Relaxed structures from a DFT study of Si in place of Hf paired with a vacancy of O at the 180° domain wall on (010) in polar orthorhombic (Pca21) HfO2

They can include metastable forms and reference structures, such as a clean host or a free molecule. Learned potentials proposed many of the starting structures, and made any amorphous part.

The defect with the wall at one place (Hf71O143Si), relaxed in r2SCAN+rVV10:
215
Lattice="5.0433 5.2312 0 -5.0433 5.2312 0 -0.0006 0.0002 45.3435" pbc="T T T"
O -1.244 1.558 -0.001
O 1.287 3.768 0.013
O -1.244 6.789 -0.001
O 1.287 8.999 0.013
Hf 0.107 2.515 1.213
Hf -2.432 5.313 1.204
Hf 2.611 5.312 1.204
Hf 0.107 7.746 1.213
O -0.699 5.933 2.227
O 4.344 5.933 2.227
O -3.226 7.095 2.237
O 1.817 7.095 2.237
O -0.775 3.351 2.824
O -3.292 4.448 2.823
O 1.751 4.448 2.823
O -0.775 8.582 2.824
Hf -2.501 2.742 3.884
Hf 2.542 2.742 3.884
Hf 0.02 5.057 3.876
Hf 0.02 10.288 3.876
O -1.226 1.388 4.872
O -3.747 6.402 4.873
O 1.296 6.402 4.872
O -1.226 6.619 4.872
O 1.295 3.795 5.243
O -1.225 3.994 5.242
O 3.818 3.994 5.242
O 1.295 9.026 5.243
Hf 0.035 2.42 6.232
Hf -2.488 5.362 6.235
Hf 2.555 5.362 6.235
Hf 0.035 7.651 6.232
O -0.668 5.89 7.221
O 4.376 5.89 7.221
O -3.191 7.118 7.222
O 1.853 7.119 7.221
O -0.675 3.273 7.93
O -3.195 4.499 7.931
O 1.848 4.499 7.931
O -0.675 8.504 7.93
Hf -2.495 2.743 8.921
Hf 2.548 2.743 8.921
Hf 0.025 5.024 8.918
Hf 0.026 10.255 8.918
O -1.233 1.351 9.893
O -3.754 6.408 9.893
O 1.29 6.409 9.892
O -1.234 6.583 9.893
O 1.289 3.792 10.289
O -1.231 3.966 10.29
O 3.812 3.967 10.29
O 1.289 9.024 10.29
Hf 0.027 2.4 11.26
Hf -2.496 5.351 11.264
Hf 2.547 5.351 11.262
Hf 0.026 7.632 11.26
O -0.671 5.874 12.249
O 4.369 5.876 12.253
O -3.197 7.102 12.253
O 1.848 7.104 12.25
O -0.671 3.256 12.962
O -3.188 4.487 12.965
O 1.853 4.486 12.961
O -0.668 8.487 12.963
Hf -2.488 2.724 13.948
Hf 0.029 5.008 13.945
Hf 0.03 10.244 13.949
Hf 2.555 2.725 13.95
O -1.227 1.348 14.941
O -3.751 6.383 14.943
O 1.294 6.383 14.93
O -1.232 6.571 14.931
O 1.291 3.757 15.308
O -1.226 3.963 15.319
O 3.815 3.97 15.312
O 1.295 8.993 15.313
Hf 0.019 2.404 16.304
Hf -2.502 5.32 16.299
Hf 2.534 5.331 16.299
Hf 0.031 7.621 16.294
O -0.748 5.897 17.319
O 1.779 7.041 17.349
O 4.278 5.913 17.351
O -3.283 7.013 17.355
O 1.808 4.422 17.933
O -0.695 8.498 17.939
O -0.689 3.237 17.986
O -3.214 4.419 17.972
Hf 0.108 10.275 18.931
Hf -2.435 2.66 19.023
Hf 2.597 2.697 18.957
Hf 0.065 5.054 18.966
O -3.787 6.295 20.139
O 1.309 6.27 20.093
O -1.216 6.683 20.088
O 3.813 4.132 20.168
O -1.275 4.153 20.202
O -1.27 1.442 20.265
O 1.304 3.654 20.26
O 1.283 8.853 20.322
Hf 2.549 5.168 21.425
Hf -0.065 7.748 21.402
Hf 0.055 2.536 21.459
Hf -2.609 5.159 21.454
O -1.526 8.694 22.452
O -1.48 3.465 22.564
O 1.106 4.129 22.672
O -1.301 6.17 22.711
O 1.32 6.768 22.67
O -4.094 4.364 22.786
O 4 6.092 22.919
Hf -2.66 7.688 23.749
Si -5.016 5.213 23.882
Hf 0.052 5.279 23.948
Hf 2.61 7.713 24.04
O -3.929 6.122 24.782
O 4.096 4.33 24.926
O 1.401 3.63 25.145
O -1.194 4.18 25.073
O 1.199 6.298 25.247
O -1.419 6.779 25.265
O 1.475 8.788 25.261
O -1.358 1.587 25.503
Hf 2.609 5.141 26.331
Hf -2.608 5.161 26.308
Hf -0.041 7.988 26.331
Hf -0.063 2.905 26.438
O 3.306 3.445 27.328
O -4.338 4.608 27.336
O 0.8 4.609 27.38
O -1.74 3.525 27.457
O 0.849 1.909 27.911
O 3.278 6.042 28.039
O -1.722 6.068 27.959
O 0.781 7.213 28.003
Hf 0.017 0.219 29.018
Hf 0.014 5.467 29.011
Hf -2.478 7.759 29.001
Hf 2.536 7.76 29.044
O 1.274 3.882 29.998
O -1.244 4.111 30.039
O 3.797 4.09 30.001
O 1.269 9.13 30.011
O -1.244 1.478 30.402
O -3.767 6.522 30.355
O 1.266 6.513 30.395
O -1.255 6.716 30.382
Hf 0.017 2.857 31.373
Hf -2.514 5.144 31.373
Hf 2.534 5.131 31.368
Hf 0.011 8.08 31.378
O -1.811 3.38 32.367
O 3.235 3.375 32.359
O -4.335 4.61 32.356
O 0.722 4.606 32.363
O 0.722 1.983 33.066
O -1.799 5.992 33.069
O 3.235 5.988 33.071
O 0.713 7.221 33.076
Hf 0.015 0.23 34.059
Hf 0.019 5.46 34.062
Hf -2.503 7.741 34.059
Hf 2.54 7.741 34.058
O 1.275 3.894 35.033
O -1.244 4.071 35.035
O 3.798 4.069 35.033
O 1.275 9.127 35.031
O -1.246 1.453 35.429
O -3.768 6.51 35.428
O 1.275 6.509 35.432
O -1.247 6.684 35.431
Hf 0.017 2.838 36.403
Hf -2.505 5.119 36.4
Hf 2.538 5.119 36.4
Hf 0.018 8.069 36.402
O -1.805 3.363 37.392
O 3.239 3.362 37.392
O -4.325 4.588 37.392
O 0.72 4.588 37.394
O 0.71 1.972 38.101
O -1.81 5.974 38.101
O 3.234 5.974 38.101
O 0.71 7.203 38.102
Hf 0.008 0.21 39.089
Hf 0.007 5.441 39.089
Hf -2.513 7.731 39.086
Hf 2.53 7.731 39.086
O 1.268 3.867 40.081
O -1.252 4.066 40.08
O 3.791 4.067 40.08
O 1.268 9.098 40.081
O -1.255 1.459 40.45
O -3.775 6.474 40.451
O 1.268 6.474 40.451
O -1.255 6.691 40.45
Hf 0.023 2.805 41.445
Hf -2.5 5.119 41.437
Hf 2.543 5.119 41.437
Hf 0.023 8.036 41.445
O -1.707 3.414 42.501
O -4.224 4.51 42.5
O 0.819 4.51 42.5
O -1.707 8.646 42.501
O 0.74 1.929 43.096
O -1.776 5.998 43.085
O 3.268 5.999 43.085
O 0.74 7.16 43.096
Hf -0.066 0.115 44.108
Hf -0.066 5.346 44.108
Hf -2.57 7.78 44.117
Hf 2.473 7.78 44.117
O -1.242 4.093 45.312
O 3.801 4.094 45.312
O -3.759 6.304 45.324
O 1.284 6.304 45.324
